We ran MACE-MPA-0 (machine-learned potential) on NaTePO5 (space group P-1) and found that its compression modulus is 32 GPa.
When the cesium rubidium silver arsenide Cs$_2$RbAg$_3$As$_2$ (space group #166) is calculated with PET-MAD-S 1.6+D3(BJ) (machine-learned potential), the compression modulus is 22 GPa.
We ran MACE-MPA-0 (machine-learned potential) on the Ni-Co compound Ni$_5$Co$_6$ (space group #12) and found that its compression modulus is 221 GPa.
We ran SevenNet-0 (machine-learned potential) on ordered CaHf$_{1.5}$Zr$_{0.5}$Ir$_2$ (space group #21) and found that its compression modulus is 117 GPa.